Calculations on the cobalt boride CoB (space group Pnma) with hybrid DFT (HSE06) yield a calculated min. direct gap of 0.08 eV.